First-principles data

According to DFT-PBEsol, the cubic Y2NiZn(110) surface (Fm-3m, no. 225) (t_film = 9.7 Å) has a density of states within about 0.2 eV of the Fermi level of 0.786 states/eV per atom. At the DFT-r2SCAN level, the point defect Au(Pd) (site 2 of 3) in monoclinic Hf4RhPd3 (Pm, no. 6) (1 out of 12) shows a density of states within about 0.4 eV of the Fermi level of 0.711 states/eV per atom. According to TM, hexagonal SrIn5 (P6/mmm, no. 191) has a density of states within about 0.2 eV of the Fermi level of 0.500 states/eV per atom. At the rev-vdW-DF2 level, the neutral point defect V(Se) in tetragonal ordered Hg0.75Zn0.25Se (I-42m, no. 121) (supercell of 32 atoms) shows a calculated gap between filled and empty levels of 0.160 eV. At the DFT-r2SCAN level, the neutral point defect V(Ti) in tetragonal Ta2TiO6 (P4_2/mnm, no. 136) (supercell of 36 atoms) shows a mean outward shift of the defect site's first shell of neighbours of 0.111 Å and a largest shift of a host atom of 0.143 Å. At the DFT-r2SCAN level, monoclinic Mg4Pd3Cu (C2/m, no. 12) shows a lattice constant a of 7.696 Å, a lattice constant b of 4.462 Å, a lattice constant c of 7.707 Å, a density of 6.375 g/cm³, a mean distance to the nearest neighbour of 2.718 Å and a mean distance from Pd to its 8 nearest neighbours of 2.728 Å. At the MS1 level, trigonal CoAu2CuSn4 (P3m1, no. 156) (remark: doubtful: it includes the strain energy of another functional's geometry) shows a formation energy of -0.18 eV/atom. According to DFT-HSE06, the point defect In(Al) in orthorhombic K2H2AlOF5 (Cmcm, no. 63) (1 out of 4) has a substitution energy of 4.65 eV. According to DFT-r2SCAN, Mn substituting for Ag in AgCuFe2O4 (P-6m2) (1 in 4) has a net spin moment of the cell of 44 μB and a largest spin moment on one atom of 4.028 μB. According to SG4, tetragonal Ti12Cu3Ni (I4/mmm, no. 139) has a density of states within about 0.4 eV of the Fermi level of 1.101 states/eV per atom. According to PET-OMAD-S+D3(BJ) (machine-learned potential), the neutral point defect As(i) in monoclinic In5AlAs6 (Pm, no. 6) (relative to the pure elements, supercell of 24 atoms) has a formation energy of 2.48 eV. According to DFT-HSE06, the neutral point defect V(Cu) (site 2 of 3) in tetragonal Sr2Cu4GeP3 (P-4m2, no. 115) (supercell of 40 atoms) has a density of states within about 0.4 eV of the Fermi level of 0.265 states/eV per atom. At the DFT-HSE06 level, rhombohedral CoNi2Zn (R-3m, no. 166) shows a density of states within about 0.2 eV of the Fermi level of 0.495 states/eV per atom, a spin polarisation near the Fermi level of -53.99 % and a largest spin moment on one atom of 2.121 μB. According to HISS, the (10-10) surface of IrAl2 (P-62m) (18.4 Å film) has a work function of 4.86 eV. At the DFT-r2SCAN level, Sr2AsPF2 (Pm) shows a density of states within about 0.4 eV of the Fermi level of 0.151 states/eV per atom and an energy of mixing from SrAsF and SrPF in the Cmcm structure of 8.670 meV/atom. According to PET-OMat-S (machine-learned potential), the point defect C(S) in tetragonal Y5SnS4 (I4/m, no. 87) (1 out of 12) has a substitution energy of 2.75 eV. At the DFT (LDA) level, CsCdBrCl2 (P4/mmm) (remark: doubtful: it includes the strain energy of another functional's geometry) shows an energy of mixing from CsCdCl3 and CsCdBr3 in the Pm-3m structure of 5.981 meV/atom. According to DFT-r2SCAN, the point defect Mg(Sr) in triclinic Ba5Sr4Ca4 (P-1, no. 2) (1 out of 8) has a lattice constant a of 4.885 Å, a lattice constant b of 12.20 Å, a lattice constant c of 12.22 Å, a mean distance from the doped site to its 14 nearest neighbours of 4.303 Å and a change in volume per atom of -2.945 %. At the DFT-r2SCAN level, tetragonal Cs2CuAuI6 (I4/mmm, no. 139) shows a calculated widest gap near the Fermi level of 1.434 eV and a calculated gap between filled and empty levels of 0.825 eV. At the DFT-PBEsol level, orthorhombic CaYPt2 (Amm2, no. 38) shows a transverse speed of sound in a polycrystal of 1.826 km/s and an elastic Debye temperature of 218.5 K. At the r²SCAN+SOC level, monoclinic Ba4Cu2Au (C2/m, no. 12) (remark: doubtful: it includes the strain energy of another functional's geometry) shows a formation energy of -0.17 eV/atom. At the rMS-RPBEl level, the tetragonal Pt3Ag5(110) surface (P4/mmm, no. 123) (t_film = 9.9 Å) shows a density of states within about 0.2 eV of the Fermi level of 0.683 states/eV per atom. According to DFT-PBEsol, a (001) film of Co2Pt (thickness ≈ 11 Å, Rh substituted for the outermost Co) (remark: doubtful) has a density of states within about 0.2 eV of the Fermi level of 1.410 states/eV per atom and a spin polarisation near the Fermi level of -42.74 %. According to DFT-PBEsol, the neutral point defect V(K) in hexagonal ordered Cs2.5K0.5Bi (P-6m2, no. 187) (relative to the pure elements, supercell of 32 atoms) has a formation energy of 1.08 eV.